At the GGA-PBEsol level, Ag$_3$CuO$_{12}$V$_4$ in Immm ((001)-plane biaxial strain: +3%, cell clamped out of plane) (remark: doubtful: the average over energy may be far from the value at the Fermi level itself, and can even change the other way) shows a DOS within ~0.4 eV of E$_F$ of 0.427 states/eV per atom. At the GGA-PBEsol level, CoGeSi in Pnma (-2% strain applied along the [010] axis) shows a DOS within ~0.4 eV of E$_F$ of 0.567 states/eV per atom, an E$_{strain}$ of 2.578 meV per atom and an applied uniaxial stress (σ > 0 for tension) of -2.703 GPa. At the LAK level, Al$_2$As$_3$In$_4$N$_3$ in P3m1 shows a DOS within ~0.4 eV of E$_F$ of 0.092 states/eV per atom. According to GGA-PBEsol, RhCo3Ni2Pt6 in I4/mmm has a DOS within ~0.4 eV of E$_F$ of 1.330 states/eV per atom, an electron spin polarization in an energy window around E$_F$ of -38.46 %, a modulus of rigidity (Hill average) of 119.8 GPa, an aggregate Young's modulus Y (VRH) of 311.0 GPa, an elastic tensor component C$_{11}$ of 380.4 GPa and an elastic tensor component C$_{12}$ of 226.2 GPa. At the r²SCAN level, Cu$_6$GeMg in Amm2 shows a DOS within ~0.4 eV of E$_F$ of 0.274 states/eV per atom and an energy relative to the P4/mmm ordering of 4.876 meV per atom. At the OFR2 level, InTe$_2$Y in P4/mmm shows a DOS within ~0.4 eV of E$_F$ of 0.316 states/eV per atom. According to LDA, Ge$_5$Si$_6$Sn$_3$ in Cm has a DOS within ~0.4 eV of E$_F$ of 0.089 states/eV per atom. At the r²SCAN level, Ga$_6$La$_3$ScTi$_5$ in F222 shows a DOS within ~0.4 eV of E$_F$ of 0.853 states/eV per atom, an electron spin polarization in an energy window around E$_F$ of 11.82 % and a highest spin magnetic moment among all atomic sites of 0.900 μ_B. At the GGA-PBEsol level, CHf$_2$ in Pnma shows a DOS within ~0.4 eV of E$_F$ of 0.577 states/eV per atom. According to HLE17, S$_2$Se$_4$TaTe$_2$W$_3$ in P3m1 has a DOS within ~0.4 eV of E$_F$ of 0.328 states/eV per atom. According to HSE06+D3(BJ), MoSe$_6$V$_2$ in P$\bar{1}$ (C2/m ordering) has a DOS within ~0.4 eV of E$_F$ of 0.226 states/eV per atom. At the HISS level, MnAu2In in Pmmm shows a DOS within ~0.4 eV of E$_F$ of 0.266 states/eV per atom and a highest spin magnetic moment among all atomic sites of 4.557 μ_B. At the AM05 level, gamma-Au$_9$In$_4$ shows a DOS within ~0.4 eV of E$_F$ of 0.222 states/eV per atom. According to LAK, O$_8$TaTi$_2$Zr in P422 has a DOS within ~0.4 eV of E$_F$ of 0.235 states/eV per atom, an electron spin polarization in an energy window around E$_F$ of 94.66 % and a highest spin magnetic moment among all atomic sites of 0.462 μ_B. According to r2SCAN-L, Al$_6$Co$_5$ in Immm (+1.6% strain applied along the [100] axis) has a DOS within ~0.4 eV of E$_F$ of 0.437 states/eV per atom. According to GGA-PBEsol, Ba5V5O14 in P-3m1 (+1.5% biaxial strain in the (0001) plane, other dimensions held) has a DOS within ~0.4 eV of E$_F$ of 0.402 states/eV per atom, an electron spin polarization in an energy window around E$_F$ of 51.14 % and a highest spin magnetic moment among all atomic sites of 1.141 μ_B. At the GGA-PBEsol level, Mg$_3$Pd$_8$Pt in R$\bar{3}$m shows a DOS within ~0.4 eV of E$_F$ of 0.636 states/eV per atom, a modulus of rigidity (Hill average) of 39.21 GPa, an aggregate Young's modulus Y (VRH) of 108.0 GPa, an elastic tensor component C$_{11}$ of 222.2 GPa, an elastic tensor component C$_{12}$ of 117.2 GPa and an elastic tensor component C$_{13}$ of 95.94 GPa. At the GGA-PBEsol level, Co$_3$FeHf$_2$ in P6$_3$/mmc shows a DOS within ~0.4 eV of E$_F$ of 1.230 states/eV per atom, an electron spin polarization in an energy window around E$_F$ of -12.86 % and a highest spin magnetic moment among all atomic sites of 1.236 μ_B. At the HLE17 level, Ba$_3$Fe$_2$GeO$_9$ in P$\bar{3}$m1 (remark: doubtful) shows a DOS within ~0.4 eV of E$_F$ of 0.322 states/eV per atom. According to r2SCAN+rVV10, Bi$_4$ScSe$_7$ in P$\bar{3}$m1 has a DOS within ~0.4 eV of E$_F$ of 0.488 states/eV per atom. According to r²SCAN, C$_4$Cr$_2$NbTa in R3m (ordered, space group R3m, 30% unlike pairs) has a DOS within ~0.4 eV of E$_F$ of 0.352 states/eV per atom, an electron spin polarization in an energy window around E$_F$ of 31.77 %, a highest spin magnetic moment among all atomic sites of 2.274 μ_B and an energy relative to the R$\bar{3}$m ordering with 40% unlike pairs of 15.20 meV per atom. At the N12 level, Ge$_3$NiPdRu$_2$Si in Cm shows a DOS within ~0.4 eV of E$_F$ of 0.390 states/eV per atom. At the PBEsol+SOC level, TiTaO4 in P2/c shows a DOS within ~0.4 eV of E$_F$ of 0.419 states/eV per atom, a highest spin magnetic moment among all atomic sites of 0.768 μ_B and a maximum absolute local orbital moment of 0.021 μ_B. At the GGA-PBEsol level, Y4In2O in P21/m shows a DOS within ~0.4 eV of E$_F$ of 0.707 states/eV per atom.